PBEsol on HSE06 geometries gives interstitial Si in 3C-SiC in F-43m (3C polytype, charge +1, spin 1/2, about Cs symmetry, nucleus: Si with 4 C at 1.85 to 1.97 Å and 1 Si at 2.48 Å, 2.48 Å from the atom with the most spin, mean of 2 alike) (remark: this charge is never the stable one; the state is in doubt; the isotropic part lacks core polarization) a ²⁹Si isotropic hyperfine coupling constant of -25.6 MHz and an anisotropic HF interaction constant b for ²⁹Si (defined by A∥ = a + 2b) of -0.28 MHz.
DD-PBE0 on HSE06 geometries gives the Sn_Si–H_i complex in diamond cubic silicon in Fd-3m, No. 227 (charge 0, spin 1/2, about C3v symmetry, nucleus: Si with 3 Si at 2.34 to 2.35 Å and 1 Sn at 2.55 Å, 2.55 Å from the atom with the most spin, mean of 3 alike) (remark: this charge is never the stable one; sensitive to the k-mesh; the isotropic part lacks core polarization) a ²⁹Si isotropic hyperfine coupling constant of -3.35 MHz and an anisotropic HF interaction constant b for ²⁹Si (defined by A∥ = a + 2b) of -3.83 MHz.
DD-PBE0 on HSE06 geometries gives C on O's site next to C on Si's site in α-quartz SiO2 in P3221 (charge +1, spin 1/2, about C1 symmetry, nucleus: Si with 4 O at 1.59 to 1.70 Å, 4.01 Å from the atom with the most spin) (remark: the isotropic part lacks core polarization) a ²⁹Si isotropic hyperfine coupling constant of -4.72 MHz and an anisotropic HF interaction constant b for ²⁹Si (defined by A∥ = a + 2b) of -0.78 MHz.
DD-PBE0 on HSE06 geometries predicts that the point defect Fe_Si in sinoite (disilicon dinitride oxide) (charge -1, spin 5/2, about C1 symmetry, nucleus: Si with 1 O at 1.58 Å and 3 N at 1.73 to 1.74 Å, 3.18 Å from the atom with the most spin) (remark: the isotropic part lacks core polarization) has a ²⁹Si isotropic hyperfine coupling constant of -4.70 MHz and an anisotropic HF interaction constant b for ²⁹Si (defined by A∥ = a + 2b) of -0.76 MHz.
HSE06 gives the point defect Ti_Si in beta-silicon nitride (charge -1, spin 1/2, about Cs symmetry, nucleus: Si with 4 N at 1.67 to 1.76 Å, 2.97 Å from the atom with the most spin) (remark: the isotropic part lacks core polarization) a ²⁹Si isotropic hyperfine coupling constant of -27.2 MHz and an anisotropic HF interaction constant b for ²⁹Si (defined by A∥ = a + 2b) of -0.99 MHz.